Acetic acid adsorbed on amorphous SiO2 with 4.1 OH per nm² (1.45 nm² cell) was studied in r2SCAN+rVV10 (remark: not checked against measurements; one patch of a glass that a learned potential made; the slab has a lower form), where its molecular adsorption energy, E(surface + molecule) − E(surface) − E(molecule) equals -1.10 eV.
WF6 adsorbed on clean (100) surface of TiN (supercell area of 1.16 nm²) was studied in r2SCAN+rVV10 (remark: not checked against measurements), where its molecular adsorption energy, E(surface + molecule) − E(surface) − E(molecule) equals -3.66 eV.
Within ωB97M-V//r2SCAN+rVV10, butyl(dimethylamino)dimethylsilane adsorbed on OH-terminated amorphous HfO2 (6.7 OH nm⁻²) (supercell area of 1.19 nm²) (remark: not checked against measurements; crowded by its periodic images; one patch of a glass that a learned potential made) is found to have a molecular adsorption energy, E(surface + molecule) − E(surface) − E(molecule) of -1.61 eV.
Within optB88-vdW//r2SCAN+rVV10, MoCl5 adsorbed on amorphous Si3N4 with 4.3×10¹⁴ cm⁻² NH2 and 4.3×10¹⁴ cm⁻² NH (supercell area of 1.16 nm²) (remark: not checked against measurements; includes a surface proton's move; one patch of a glass that a learned potential made; the slab has a lower form) is found to have a molecular adsorption energy, E(surface + molecule) − E(surface) − E(molecule) of -2.47 eV.
Within optB88-vdW//r2SCAN+rVV10, tetrakis(dimethylamido)hafnium adsorbed on a full inhibitor layer of trimethoxy(propyl)silane (bound by Si(nPr)(OMe)3 → SiC6H15O3* + ½ H2; 1.9 per nm²), less one molecule per cell, on bare Ru(0001) surface (supercell area of 1.57 nm²) (remark: not checked against measurements) is found to have a molecular adsorption energy, E(surface + molecule) − E(surface) − E(molecule) of -1.62 eV.
Bis(ethylcyclopentadienyl)ruthenium adsorbed on a full inhibitor layer of trimethoxy(propyl)silane (bound by Si(nPr)(OMe)3 → SiC5H13O2* + CH2O* + ½ H2; 2.0 per nm²), less one molecule per cell, on bare Mo(110) surface (supercell area of 1.54 nm²) was studied in rev-vdW-DF2//r2SCAN+rVV10 (remark: not checked against measurements), where its molecular adsorption energy, E(surface + molecule) − E(surface) − E(molecule) equals -1.50 eV.
SiCl4 adsorbed on Cl/Si(100)-(2×1) at one Cl per dimer atom (supercell area of 1.18 nm²) was studied in HSE06-D3(BJ)//r2SCAN+rVV10 (remark: not checked against measurements), where its molecular adsorption energy, E(surface + molecule) − E(surface) − E(molecule) equals -0.36 eV.
MoO2Cl2 adsorbed on a full inhibitor layer of pyridine (bound by pyridine → C5H4N* + ½ H2; 4.7 per nm²), less one molecule per cell, on bare W(110) (1.48 nm² cell) was studied in r2SCAN+rVV10 (remark: not checked against measurements; it binds more strongly between the inhibitors; the adsorbed precursor has a lower state, perhaps behind a barrier; the inhibitors move aside, over an unknown barrier), where its molecular adsorption energy, E(surface + molecule) − E(surface) − E(molecule) equals -2.81 eV.
RuO4 adsorbed on a full inhibitor layer of hexafluoroacetylacetone (enol) (bound by Hhfac → C5HO2F6* + ½ H2; 2.7 per nm²) on bare Cu(111) surface (supercell area of 1.48 nm²) was studied in rev-vdW-DF2//r2SCAN+rVV10 (remark: not checked against measurements; the inhibitors move aside, over an unknown barrier), where its molecular adsorption energy, E(surface + molecule) − E(surface) − E(molecule) equals -2.46 eV.
MoO2Cl2 adsorbed on a full inhibitor layer of bis(dimethylamino)dimethylsilane (bound by SiMe2(NMe2)2 + H* → SiC4H12N* + C2H7N; 3.1 per nm²), less one molecule per cell, on OH-terminated amorphous Ta2O5 (4.7 OH nm⁻²) (supercell area of 1.27 nm²) was studied in rev-vdW-DF2//r2SCAN+rVV10 (remark: not checked against measurements; a better pose may have been missed; one patch of a glass that a learned potential made; the slab has a lower form), where its molecular adsorption energy, E(surface + molecule) − E(surface) − E(molecule) equals -0.40 eV.
(benzene)(1,3-cyclohexadiene)ruthenium adsorbed on bare Co(0001) surface (supercell area of 0.84 nm²) was studied in rev-vdW-DF2//r2SCAN+rVV10 (remark: this method missed its lab check on desorption; crowded by its periodic images; the adsorbed molecule has a nearly broken bond), where its molecular adsorption energy, E(surface + molecule) − E(surface) − E(molecule) equals -1.94 eV.
H2 adsorbed on hydroxylated monoclinic ZrO2(-111), with 4.5 bridging OH per nm², carrying the product of O-H* + MoO2Cl2 → O-MoO2Cl* + HCl (supercell area of 1.33 nm²) was studied in ωB97M-V//r2SCAN+rVV10 (remark: not checked against measurements; the precursor's own reaction is doubtful), where its molecular adsorption energy, E(surface + molecule) − E(surface) − E(molecule) equals -0.21 eV.